{"compound": "rhombohedral PaSc3Ru3", "space_group": "R-3", "method": "r²SCAN", "net magnetization [μB per atom]": 0.00}